{"formula": "Sc6Cu2Ag", "sg": "Immm", "xc": "DFT-r2SCAN", "electrons per atom (filled shells, Sc 3d)": 1.9, "band centre from the Fermi level (filled shells, Sc 3d) [eV]": -1.18, "electrons per atom (filled shells, Cu 3d)": 9.7, "band centre from the Fermi level (filled shells, Cu 3d) [eV]": -3.60, "electrons per atom (filled shells, Ag 4d)": 9.7, "band centre from the Fermi level (filled shells, Ag 4d) [eV]": -5.21}
{"formula": "HfZr2InB", "sg": "P4/mmm", "xc": "DFT-r2SCAN", "quadrupole coupling size (Zr) [MHz]": 106, "highest NQR line (Zr) [MHz]": 31.9, "field gradient Vzz (In) [×10²¹ V/m²]": -1.05, "field gradient's asymmetry (In)": 0.00, "quadrupole coupling size (In) [MHz]": 19.6, "highest NQR line (In) [MHz]": 3.26}
{"formula": "Ni2IrPt", "sg": "P4/mmm", "xc": "DFT-r2SCAN", "mean Bader charge (Ni) [e]": 0.38, "mean Bader charge (Ir) [e]": -0.33, "mean Bader charge (Pt) [e]": -0.43}
{"formula": "KPuV2O8", "sg": "C2/m", "xc": "r²SCAN+U", "energy of formation [eV/atom]": -2.5}
{"formula": "distrontium stannate", "sg": "Pbam", "xc": "DFT-r2SCAN", "field gradient Vzz (Sr) [×10²¹ V/m²]": -9.08, "field gradient's asymmetry (Sr)": 0.03, "quadrupole coupling size (Sr) [MHz]": 67.0, "highest NQR line (Sr) [MHz]": 11.2, "field gradient Vzz (Sn) [×10²¹ V/m²]": -15.9, "field gradient's asymmetry (Sn)": 0.68}
{"formula": "K3CeY3Se8", "sg": "R-3m", "xc": "r²SCAN+rVV10", "electrons per atom (filled shells, K 3p)": 6.0, "band centre from the valence band top (filled shells, K 3p) [eV]": -12.96, "electrons per atom (filled shells, Ce 5d)": 2.1, "electrons per atom (filled shells, Ce 4f)": 1.0, "band centre from the valence band top (filled shells, Ce 4f) [eV]": -0.52, "electrons per atom (filled shells, Y 4d)": 1.7}
{"formula": "ScV2O6", "sg": "Cm", "xc": "r²SCAN+U", "effective density of valence states at 300 K [per cm³]": 9.7e+20, "distance to the next valence band of its spin [eV]": 2.30, "distance to the valence top of the other spin [eV]": 2.15}
{"formula": "Ca6CuSb2", "sg": "P-62m", "case": "121Sb Mössbauer spectrum", "xc": "r²SCAN+rVV10", "isomer shift against InSb (Sb) [mm/s]": 1.46}